Simulation summary

## orthorhombic AgCNS [Pnnm], -1% biaxial strain in the (001) plane
DFT-r2SCAN results
total energy per atom referenced to zero strain: 0.408 meV atom⁻¹
mean biaxial stress (tension positive): -0.309 GPa

## TiAg₃F₇ [No. 160], +2% [11-20] uniaxial strain, lateral dimensions fixed
DFT-r2SCAN results
total energy per atom referenced to zero strain: 1.389 meV atom⁻¹
axial stress under uniaxial loading (tensile positive): 1.605 GPa

## LiScC [F-43m], -2% uniaxial strain along [111]
DFT-r2SCAN results
total energy per atom referenced to zero strain: 2.175 meV atom⁻¹
axial stress under uniaxial loading (tensile positive): -2.672 GPa

## B3 BeSe, (001)-plane biaxial strain: +0.5%
PET-OMat-S (machine-learned potential) results
total energy per atom referenced to zero strain: 0.326 meV atom⁻¹
mean biaxial stress (tension positive): 0.636 GPa

## SnGe₂Si₅ [No. 25], (100)-plane biaxial strain: -3.6%
DFT-r2SCAN results
total energy per atom referenced to zero strain: 34.32 meV atom⁻¹
mean biaxial stress (tension positive): -6.732 GPa

## SrBaO₄ [No. 65], (100)-plane biaxial strain: +1%, cell clamped out of plane
DFT-PBEsol results
total energy per atom referenced to zero strain: 1.334 meV atom⁻¹
mean biaxial stress (tension positive): 1.809 GPa

## GeTe₂ [No. 43], (001)-plane biaxial strain: +3%, cell clamped out of plane
PET-OMat-S+D3(BJ) (machine-learned potential) results
total energy per atom referenced to zero strain: 6.892 meV atom⁻¹
mean biaxial stress (tension positive): 0.978 GPa

## Ga₃P₂Sb [No. 119], (001)-plane biaxial strain: +2.4%, cell clamped out of plane
DFT-PBEsol results
total energy per atom referenced to zero strain: 11.95 meV atom⁻¹
mean biaxial stress (tension positive): 3.495 GPa

## CaBaS₂ [No. 166], (0001)-plane biaxial strain: -0.8%
WC results
total energy per atom referenced to zero strain: 0.972 meV atom⁻¹
mean biaxial stress (tension positive): -0.730 GPa

## Al₂PSb [No. 160], (0001)-plane biaxial strain: +2.4%
DFT-r2SCAN results
total energy per atom referenced to zero strain: 12.68 meV atom⁻¹
mean biaxial stress (tension positive): 3.304 GPa

## ZnPt₂ScLa [No. 119], (001)-plane biaxial strain: +3%, cell clamped out of plane
PET-OMAD-S (machine-learned potential) results
total energy per atom referenced to zero strain: 23.13 meV atom⁻¹
mean biaxial stress (tension positive): 5.693 GPa

## BiSbGeO₅ [No. 8], [001] axis strained uniaxially by +0.8%
r2SCAN+SOC results
total energy per atom referenced to zero strain: 0.341 meV atom⁻¹
axial stress under uniaxial loading (tensile positive): 0.900 GPa

## cinnabar-type HgO, +2.4% [0001] uniaxial strain, lateral dimensions fixed
r2SCAN+D3(BJ) results
total energy per atom referenced to zero strain: 2.106 meV atom⁻¹
axial stress under uniaxial loading (tensile positive): 1.716 GPa

## InGaPAs [P3m1], -1.6% biaxial strain in the (10-10) plane
DFT-r2SCAN results
total energy per atom referenced to zero strain: 5.778 meV atom⁻¹
mean biaxial stress (tension positive): -2.424 GPa

## α-HgS, +2.25% shear, axes [0001] and [1-100]
rVV10 results
total energy per atom referenced to zero strain: 0.716 meV atom⁻¹
shearing stress (τ): 0.409 GPa

## AlN [F-43m], +1.5% uniaxial strain along [111]
DFT-PBEsol results
total energy per atom referenced to zero strain: 2.980 meV atom⁻¹
axial stress under uniaxial loading (tensile positive): 6.197 GPa

## TaPd2 [Immm], -1.5% biaxial strain in the (100) plane
SevenNet-l3i5 (machine-learned potential) results
total energy per atom referenced to zero strain: 4.243 meV atom⁻¹
mean biaxial stress (tension positive): -2.774 GPa

## Zn₃HgSe₂Te₂ [No. 156], [11-20] axis strained uniaxially by +3%
DFT-r2SCAN results
total energy per atom referenced to zero strain: 4.036 meV atom⁻¹
axial stress under uniaxial loading (tensile positive): 1.562 GPa

## Ba4BiAsO8 [Cmmm], -1.5% uniaxial strain along [100]
DFT-PBEsol results
total energy per atom referenced to zero strain: 1.465 meV atom⁻¹
axial stress under uniaxial loading (tensile positive): -1.921 GPa

## GaCuSeTe [No. 24], (100)-plane biaxial strain: +2.4%
DFT-r2SCAN results
total energy per atom referenced to zero strain: 6.769 meV atom⁻¹
mean biaxial stress (tension positive): 1.793 GPa

## CdCu₂GeS₂Se₂ [No. 42], (001)-plane biaxial strain: -1.2%
PET-OMAD-S (machine-learned potential) results
total energy per atom referenced to zero strain: 1.404 meV atom⁻¹
mean biaxial stress (tension positive): -0.910 GPa

## Pd₄Ru₂Sc₃Zr₃ [No. 139], (110)-plane biaxial strain: +1.6%, cell clamped out of plane
SevenNet-l3i5 (machine-learned potential) results
total energy per atom referenced to zero strain: 7.998 meV atom⁻¹
mean biaxial stress (tension positive): 4.192 GPa

## α-Bi₂SeO₅, [001] axis strained uniaxially by -0.8%
MACE-MPA-0+D3(BJ) (machine-learned potential) results
total energy per atom referenced to zero strain: 0.293 meV atom⁻¹
axial stress under uniaxial loading (tensile positive): -0.720 GPa

## AuIn2 [Fm-3m], +1.6% uniaxial strain along [111]
MS1 results
remark: doubtful
total energy per atom referenced to zero strain: -0.376 meV atom⁻¹